Simulation summary

With r2SCAN+rVV10 with HSE06 band edges, we obtain for substitutional antimony on the tin site in Sn₂Mg₂As₃P (C2) a free-to-bound emission linewidth at 300 K (hole capture in charge state 0) of 0.25 eV.

With HSE06 hybrid DFT, we obtain for the (110) facet of ZnMgO₂ (I4̄2d) (terminated by ZnMgO2 over ZnMgO2, from the bulk band edges) a CBM depth below vacuum of 3.06 eV.